First-principles data

With r²SCAN molecular dynamics, we obtain for the recoil ejection of HfF4 from the surface of reconstructed bare monoclinic HfO2(001) with 5.7 nm⁻² of O sites then each taken by 2 F (Hf at z_top − 1.69 Å (z_top = highest atom), HfF4 kicked as one unit along the outward normal with its shared ligands, bonded to the surface via 3 Hf-O and 3 F-Hf, A = 1.06 nm², T = 0 K, 11.91 eV recoil, single trajectory) (remark: may be off, as the trajectory didn't conserve energy well) a force pulling the HfF4 back (at 209.25 fs) of 0.60 eV/Å.